{"compound": "amorphous SiO2 with 4.1 OH per nm²", "system": "reaction O-[C3H9Si]* + Hf(OiPr)4 → O-Hf(OiPr)3* + [C3H9Si]OiPr (Hf(OiPr)4 = tetraisopropoxohafnium) at a full inhibitor layer of (dimethylamino)trimethylsilane (bound by SiMe3(NMe2) + H* → SiC3H9* + C2H7N; 2.8 per nm²), less one molecule per cell,, 1.45 nm² cell", "method": "r²SCAN+rVV10", "remark": "not checked against measurements; one patch of a glass that a learned potential made; the slab has a lower form", "E(adsorbed products) − E(separated reactants) [eV]": -0.91, "reaction energy including product desorption, relative to the separated reactants [eV]": -0.70}